GaSe (gallium selenide), two-dimensional (2D) nanosheet; CHGNet 0.3.0 (machine-learned potential); lowest zone-center optical phonon frequency (negative if imaginary): -90.42 cm-1
Cd2Zn2Se2TeS [#156]; Stillinger-Weber (force field); lowest zone-center optical phonon frequency (negative if imaginary): 48.14 cm-1
Sn3SiC4 [#215], ε_biax = +0.75% in the (001) plane; DFT-PBEsol; lowest zone-center optical phonon frequency (negative if imaginary): 137.7 cm-1; average ε_∞: 9.354; mean long-wavelength refractive index: 3.058
clausthalite (PbSe), ε_biax = -1.6% in the (001) plane; DFT-r2SCAN; lowest zone-center optical phonon frequency (negative if imaginary): 26.63 cm-1
Cd10SSe9 [#8]; Stillinger-Weber (force field); lowest zone-center optical phonon frequency (negative if imaginary): 41.75 cm-1
Mg2Pt3Zn intermetallic [#166]; DFT-PBE; lowest zone-center optical phonon frequency (negative if imaginary): -25.17 cm-1
CdHgSTe [#160]; DFT-PBE; lowest zone-center optical phonon frequency (negative if imaginary): 22.61 cm-1
pyrite-type RuSe2; SevenNet-l3i5 (machine-learned potential); lowest zone-center optical phonon frequency (negative if imaginary): 83.36 cm-1